Calculated properties

* C13H12Cl2N2OZn in P-1: r2SCAN+rVV10 average volume of nitrogen atoms by Bader partitioning 13.3 Å^3, average volume of hydrogen atoms by Bader partitioning 6.6 Å^3, average volume of zinc atoms by Bader partitioning 11.9 Å^3, average volume of carbon atoms by Bader partitioning 10.2 Å^3, average volume of oxygen atoms by Bader partitioning 14.5 Å^3, average volume of chlorine atoms by Bader partitioning 33.7 Å^3
* HfCoIrZn in F-43m, #216: DFT (r2SCAN) n(Hf 5d) per atom summed over filled states 3.3, occupied Hf 5d band center relative to the Fermi level -2.87 eV, n(Co 3d) per atom summed over filled states 7.9, occupied Co 3d band center relative to the Fermi level -1.73 eV, n(Ir 5d) per atom summed over filled states 8.2, occupied Ir 5d band center relative to the Fermi level -2.90 eV